{"compound": "Ti2AlN3", "space_group": "P6_3mc, #186", "method": "PBEsol", "formation energy [eV atom⁻¹]": -1.64}
{"compound": "CdZnSe2", "space_group": "P3m1", "method": "PBEsol", "atomic volume [Å³/atom]": 25.3}
{"compound": "Sm3Mn4Co7B4", "space_group": "Cmmm, #65", "method": "PBE", "formation energy [eV atom⁻¹]": -0.25}
{"compound": "InPtAgGa", "space_group": "F-43m, #216", "method": "optB88-vdW", "remark": "doubtful", "N(E) within ~0.2 eV of EF [states/eV per atom]": 0.233}